Calculated properties

TiAl2 (I4_1/amd) by GGA-PBEsol → mean density of states in a window of roughly ±0.4 eV centred on E_F 0.462 states/eV per atom